Computed values

According to HSE06 hybrid DFT, rubidium on the barium site (Rb_Ba) in rhombohedral barium titanate [R3m] (1 in 9) has a computed largest spacing between adjacent energy levels near the Fermi level of 3.778 eV, a computed gap between the highest occupied and lowest unoccupied levels of 0.000 eV and a largest local magnetic moment (spin contribution) of 0.051 Bohr magnetons. Measurements on undoped BaTiO3 (tetragonal, P4mm) find a band gap of 3.2 eV.
According to PET-OMat-S (machine-learned potential), neutral interstitial boron (B_i) in Ge2 Ni2 Pd1 W1 [P4mm] (24-atom cell, from the pure elements) has an E_form of 0.88 eV.
At the PET-OMAD-S+D3(BJ) (machine-learned potential) level, C5 Ge3 [Cm] (remark: doubtful: the cell and its end members may not have kept one structure) shows an alloy formation energy referenced to the P63/mmc phases of germanium and carbon of 645.8 meV per atom.
According to HISS, Mg1 Rh3 Y2 (10-10) [P-3m1] (8.1 Å film) has an electronic DOS in a window of about ±0.2 eV centered on the Fermi energy of 0.317 states/eV per atom.
According to DFT-LDA, the (110) surface of LiAuS2 [C2/m] (12.6 Å film) has an IP of 5.44 eV.
According to r2SCAN meta-GGA, Ba2 Bi1 Sb3 [C2/m] has a K0 of 36 GPa.
At the SevenNet-l3i5 (machine-learned potential) level, the (100) surface of Mo2N [Pmmn] (5.7 Å film) shows a surface energy per unit area of 1.94 J m⁻².
According to HSE06 hybrid DFT, selenium on the sulfur site (Se_S) in Ce1 Cs1 S2 [R-3m] (1 in 14) has a computed gap between the highest occupied and lowest unoccupied levels of 2.406 eV, a net spin magnetisation per cell of 7 Bohr magnetons and a largest local magnetic moment (spin contribution) of 0.983 Bohr magnetons.
According to DFT (PBEsol), Ce1 Sb1 Te1 (100) [P4/nmm] (8.6 Å film) has a mean distance to the closest neighbouring atom of 3.046 Å, a geometric slab thickness excluding atomic radii of 6.848 Å and a closest atom–atom distance of 3.005 Å.
At the DFT (PBEsol) level, Br6 Na3 Sm1 (11-20) [R-3] (3.7 Å film) shows a largest local magnetic moment (spin contribution) of 5.228 Bohr magnetons.
At the TM level, As substituting for Sb (3-fold site) in KV3Sb5 [P6/mmm] (1 in 15) (remark: doubtful: it includes the strain energy of another functional's geometry) shows a ΔE_sub of -0.30 eV.
According to rVV10, a sheet of Pt1 S3 Se7 Sn4 [Cm] (1 layer) (remark: doubtful) has an IP of 6.11 eV.
According to AK13, Cu4 Ge1 Se8 Sn1 Zn2 [Amm2] (remark: doubtful: the gap is so narrow that the bands may be inverted) has an electron effective mass m* of 0.11 mₑ.
At the HSE06 hybrid DFT level, a (11-20)-oriented surface of LaInO3 (lanthanum indate) [P63/mmc] (7.6 Å film) shows an IP of 5.94 eV.
At the optB88-vdW level, iron on the cobalt site (Fe_Co) in Co1 Si1 Ti1 [P-62m] (1 in 9) (remark: doubtful: it includes the strain energy of another functional's geometry) shows a ΔE_sub of 0.24 eV.
According to MACE-MPA-0 (machine-learned potential), MgLu2TiO6 [R-3] has a K0 of 126 GPa.
At the SOGGA level, antimony on the germanium site (Sb_Ge) in Ge1 Sc1 Zn1 [P63/mmc] (1 in 12) shows an electronic DOS in a window of about ±0.4 eV centered on the Fermi energy of 0.279 states/eV per atom.
At the SCAN+rVV10 level, Ga substituting for Si (site 6 of 9) in Ge5Si9C2 [Cm] (1 in 27) (remark: doubtful: it includes the strain energy of another functional's geometry) shows a ΔE_sub of 0.76 eV.
At the HSE06 hybrid DFT level, scandium on the zirconium site (Sc_Zr) (14-fold site) in Al2 Sn1 Zr5 [Fmmm] (1 in 20) shows an electronic DOS in a window of about ±0.4 eV centered on the Fermi energy of 0.826 states/eV per atom.
At the r2SCAN meta-GGA level, Br2 Cl3 Cs2 In1 [Fmm2] shows an electron effective mass m* of 0.61 mₑ.
At the OFR2 level, a neutral aluminum-on-molybdenum antisite (Al_Mo) in Al2 Mo3 W3 [R32] (32-atom cell) shows an electronic DOS in a window of about ±0.4 eV centered on the Fermi energy of 0.453 states/eV per atom.
At the MACE-MPA-0 (machine-learned potential) level, Al1 In1 Se2 [I4/mcm] shows a K0 of 24 GPa.
According to rMS-RPBEl, Au1 C12 Mg7 [Cm] (far pair) (remark: doubtful: it includes the strain energy of another functional's geometry) has a pairwise interaction energy ΔE_int (positive = repulsive) of -1.035 eV.
At the DFT (PBEsol) level, iron on the cobalt site (Fe_Co) in Co1 Ni1 Sb2 Zr2 [Fdd2] (1 in 4) shows an electronic DOS in a window of about ±0.4 eV centered on the Fermi energy of 0.428 states/eV per atom.